First-principles data

At the GGA-PBEsol level, Ni<sub>4</sub>Co<sub>4</sub>RuCu (No. 10) shows a bulk elastic modulus of 236 GPa. According to PET-OMat-S (machine-learned potential), Ga<sub>2</sub>Cu<sub>4</sub>Y (No. 139) has a bulk elastic modulus of 101 GPa. At the HSE level, Ti2In (P63/mmc) shows a bulk elastic modulus of 119 GPa. At the GGA-PBEsol level, WVNb<sub>2</sub> (No. 225) shows a bulk elastic modulus of 216 GPa. At the SevenNet-l3i5+D3(BJ) (machine-learned potential) level, SnKFI<sub>2</sub> (No. 11) (remark: doubtful: it relaxed to a cell whose proportions differ from the given one's by over 8%) shows a bulk elastic modulus of 14 GPa. At the PET-OMat-S (machine-learned potential) level, Zn<sub>2</sub>Cd<sub>2</sub>SeTe<sub>3</sub> (No. 156) shows a bulk elastic modulus of 39 GPa. According to SOGGA, Sn<sub>2</sub>Cd<sub>2</sub>NAs<sub>3</sub> (No. 5) has a bulk elastic modulus of 67 GPa. At the PET-OMat-S (machine-learned potential) level, Cd<sub>5</sub>HgSe<sub>2</sub>Te<sub>4</sub> (No. 156) shows a bulk elastic modulus of 36 GPa. At the HSE level, Cu<sub>3</sub>Nb<sub>4</sub> (No. 191) shows a bulk elastic modulus of 175 GPa. At the GGA-PBEsol level, Li<sub>7</sub>Co (No. 139) shows a bulk elastic modulus of 19 GPa. At the rev-vdW-DF2 level, SnNaAs (No. 186) shows a bulk elastic modulus of 28 GPa. According to SevenNet-l3i5 (machine-learned potential), Li<sub>5</sub>H<sub>4</sub>F (No. 12) has a bulk elastic modulus of 28 GPa. At the GGA-PBEsol level, ZrTaHfSi<sub>6</sub> (No. 3) shows a bulk elastic modulus of 162 GPa. At the GGA-PBEsol level, In<sub>2</sub>TlCs<sub>3</sub>O<sub>6</sub> (No. 12) shows a bulk elastic modulus of 88 GPa. At the MACE-MPA-0 (machine-learned potential) level, GaIrV (No. 189) shows a bulk elastic modulus of 190 GPa. At the PET-OMat-S (machine-learned potential) level, Ru<sub>6</sub>Al<sub>2</sub>NbTi<sub>3</sub> (No. 12) shows a bulk elastic modulus of 207 GPa. At the PET-OMat-S (machine-learned potential) level, AlIn<sub>4</sub>AsSb<sub>4</sub> (No. 160) shows a bulk elastic modulus of 40 GPa. According to GGA-PBEsol, Hg<sub>4</sub>Mg<sub>3</sub>S<sub>5</sub>Se<sub>2</sub> (No. 160) has a bulk elastic modulus of 56 GPa. According to MACE-MPA-0 (machine-learned potential), Ni<sub>10</sub>PtFe (No. 12) has a bulk elastic modulus of 213 GPa. According to HSE, GaCuNi<sub>2</sub> (No. 123) has a bulk elastic modulus of 173 GPa. According to PET-OMat-S+D3(BJ) (machine-learned potential), InBiS<sub>3</sub> (No. 36) has a bulk elastic modulus of 34 GPa. According to GGA-PBEsol, Mo<sub>5</sub>V<sub>3</sub> (No. 123) has a bulk elastic modulus of 254 GPa. At the PET-OMat-S (machine-learned potential) level, Au<sub>8</sub>Sr<sub>2</sub>CaBa (No. 12) shows a bulk elastic modulus of 44 GPa. According to GGA-PBEsol, ZnHgS<sub>2</sub> (No. 8) has a bulk elastic modulus of 69 GPa.